Calculated properties

[HSE06] NbTa2Mo6 (P-31m): volume per atom = 16.1 Å³/atom
[r2SCAN+rVV10] Zr₂TiSe₃Te₃ (P3m1): volume per atom = 27.1 Å³/atom